{"formula": "GaSiSb", "sg": "P-3m1", "xc": "r2SCAN", "formation energy [eV/atom]": 0.0}
{"formula": "perovskite CaSnO3", "xc": "PBEsol", "static dielectric constant": 19, "experiment": "static permittivity 14 (ceramic)"}